First-principles data

Formula; Case; Functional; Remark; Isotropic ¹⁷⁷Hf hyperfine coupling a [MHz]; Axial ¹⁷⁷Hf hyperfine coupling b (A∥ = a + 2b) [MHz]
monoclinic HfO2; technetium replacing hafnium, charge -1, spin 1, about C1 symmetry, nucleus: Hf with 7 O at 2.04 to 2.24 Å, 3.33 Å from the atom with the most spin; PBEsol on HSE06 geometries; "hardly checked against measurements for such a metal; the isotropic part lacks core polarization"; 7.58; 0.41